Calculations on Mg7Si4O14(OH)2 [C2] with BEEF-vdW (remark: in the model cell's axes, which needn't be the real crystal's) yield a C11 of 234 GPa, a C12 of 57.4 GPa, a C13 of 78.1 GPa, a C33 of 258 GPa, a C44 of 80.4 GPa and a C66 of 75.0 GPa.

Calculations on inverse spinel NiFe2O4 [Imma] with BLYP (remark: in the model cell's axes, which needn't be the real crystal's) yield a C11 of 249 GPa, a C12 of 101 GPa, a C13 of 121 GPa, a C33 of 230 GPa, a C44 of 69.1 GPa and a C66 of 49.9 GPa.